DFT results

Compound  System  Functional  Remark  Result
V on Ru's site in amorphous Ru50Zr50  mean over sites  r²SCAN  this method missed its lab check; a learned potential made the glass; some hops end in hardly any well; some hops differ from the host atom's; sites were chosen for an easy hop of the host's atom  Q − Q_self for the vacancy hop, with Ru as the self-diffusing atom (barrier difference less binding) 0.37 eV
polar-oriented Al0.25Ga0.75N with Si3N4 overlayers  N dangling bond (backed by two Si and one Ga) (charge +1; 1.4 Å into the amorphous Si3N4 from the interface at the metal face (0001) of Al0.25Ga0.75N; nearest its centre are N at 0.0 Å, N at 1.5 Å and Si at 1.9 Å) in a stack  PBEsol on HSE06 geometries  atoms' shifts narrowly missed their lab check; one small model of the interface  defect-induced initial-state N 1s core-level shift for one atom 0.0 Å from the defect center 2.33 eV; defect-induced initial-state N 1s core-level shift for one atom 1.5 Å from the defect center 3.47 eV; initial-state Si 2p core-electron binding energy shift (ΔCEBE) induced by the defect on one atom lying 1.9 Å from its centre, the lower in value of 2 classes at that radius 0.45 eV; defect-induced chemical shift of the silicon 2p binding energy (initial state, one atom, higher-valued of 2 environments at 1.9 Å from the defect centre) 0.59 eV; defect-induced initial-state Ga 2p core-level shift for one atom 2.1 Å from the defect center 0.57 eV; defect-induced initial-state Si 2p core-level shift for one atom 2.7 Å from the defect center 0.85 eV
bare Cu(111) facet  reaction F* + SiMe3* → SiMe3F (ligand's removal by a reducing agent's fragment; following SiMe3F → SiMe3* + F*; the grafted Si is bonded to three Cu of the surface), lateral cell area of 0.88 nm²  r2SCAN+rVV10  -  zero-point energy correction to the activation energy -0.02 eV; change in zero-point energy on reaction to the separated products 0.02 eV
(110) surface of GaAs with one OH group bonded to each outermost gallium and one hydrogen atom to each outermost arsenic  band of the bend of OH bonded to Ga (4 modes per cell) at the reacting site before the step O-H* + SiMe3(NMe2) → O-SiMe3* + HNMe2, A_cell = 1.4 nm²  r2SCAN+rVV10  -  intensity-weighted band center in the harmonic approximation 852 cm⁻¹; harmonic wavenumber with deuterium substituted for hydrogen 613 cm⁻¹